Computed values

1. monoclinic HfO2 [P21/c], W on Hf's site next to a vacancy of Hf, net spin 0 μB at charge 0 and 1 μB at charge -1: HSE06 (remark: one charge is never the lowest (negative U); the carrier changes its orbital on the way; one vibration describes it poorly; the host also self-traps holes; from an extrapolated curve; such barriers missed their lab check, and real ones can be far lower) Marcus barrier for hole capture in charge state -1 0.18 eV